First-principles data

Crystal; Case; Method; Remark; Average Born effective charge of Al [e]; Average Born effective charge of Zr [e]; Average Born effective charge of O [e]
polar orthorhombic (Pca21) ZrO₂ with Al on 12.5% of the cation sites and compensating vacancies on 3.12% of the O sites; (001) film at +2% biaxial strain, one quasi-random Zr28Al4O62 cell; r²SCAN+rVV10; "the polar phase is strongly distorted; a more distorted form of the stress-free polar phase is lower"; 3.31; 5.27; -2.59